PBEsol predicts that CoFeB₂ in #31 has a net magnetic moment μ of 0.28 μB/atom. optB88-vdW gives SrSe2 in I4/mmm (remark: doubtful: it includes the strain energy of another functional's geometry) a formation energy from the elements of -1.33 eV/atom.